According to r²SCAN, La4RhGa3 [Pmm2, No. 25] has a B_0 of 56 GPa. At the r²SCAN level, LaMg2PtSi [I4mm, No. 107] shows a B_0 of 79 GPa. According to r²SCAN, V5Ga2C3 [R-3m] has a B_0 of 204 GPa. At the r²SCAN level, Y3Ag3SbS8 [R-3m, No. 166] shows a B_0 of 61 GPa.